Computed values

Crystal  Space group  Functional  Remark  Alloy formation enthalpy from the Fm3̄m parent compounds SnAs and SnSb [meV atom⁻¹]
Sn₃SbAs₂  #71  PET-OMAD-S (machine-learned potential)  doubtful: the cell and its end members may not have kept one structure  20.54